Crystal  Case  experiment  Functional  Remark  Result
cubic (zinc blende) AlN with 4.17% cation substitution by Ti and 4.17% anion substitution by C  stress-free, one quasi-random Al46Ti2C2N46 cell  -  LDA  not checked against measurements  cell parameter a 4.358 Å
chemically disordered fcc Cu0.75Pd0.25  -  -  r²SCAN  -  cell length a 3.674 Å; average Cu-Cu nearest-neighbor distance 2.580 Å; average Cu-Pd bond length 2.612 Å; average Pd-Pd nearest-neighbor distance 2.697 Å
antifluorite diiridium phosphide  -  a = 5.54 Å (cubic)  r²SCAN  the lattice has imaginary phonons at 295 K in one or more functionals  unit-cell edge length a 5.548 Å
Ca/Zr co-substituted wurtzite GaN with cation-site fractions of 8.33% Ca and 8.33% Zr  stress-free, one quasi-random Ga40Ca4Zr4N48 cell  -  r2SCAN+rVV10  not checked against measurements  cell parameter a 3.266 Å; c-axis length 5.227 Å